Calculated properties

Compound	Functional	Remark	Result
TiBr4 + SiH3N(CH3)2 → Ti(N(CH3)2)Br3 + SiH3Br (ligand exchange, gas phase)	ωB97M-V//ωB97X-D3(BJ)	not checked against measurements	ΔH‡(298 K) relative to separated reactants on the singlet surface 39.4 kJ mol⁻¹
the gas-phase ion-pair formation e⁻ + AlMe2 → AlMe⁺ + CH3⁻ + e⁻	PBE0-D3(BJ)//ωB97X-D3(BJ)	not checked against measurements	thermochemical onset at 0 K 9.70 eV